Calculated properties

LaEuI$_{4}$ (C2/c), point defect S$_{\mathrm{I}}$ (site 2 of 2), 1 in every 16 substituted
functional: HSE06
remark: doubtful: it includes the strain energy of another functional's geometry
substitution energy: -1.2 eV

VBa$_{2}$S$_{4}$ (I4/mmm)
functional: r2SCAN
mean atomic volume: 25 Å³ per atom

Ta$_{3}$CN$_{2}$ (P-6m2), point defect Si$_{\mathrm{C}}$, 25% Si doping
functional: vdW-DF3-opt2
near-Fermi-level density of states (DOS, window half-width ≈ 0.4 eV): 0.330 states/eV per atom

SnCdSiO$_{5}$ (C2/c), neutral point defect V$_{\mathrm{Si}}$, supercell size: 48 atoms
functional: HSE06
theoretical largest E$_{g}$ near the Fermi energy: 1.282 eV
theoretical energy separation between the highest filled and lowest empty states: 0.866 eV
net μ$_{spin}$ per cell: 2 μ_B
maximum site-projected spin moment: 0.442 μ_B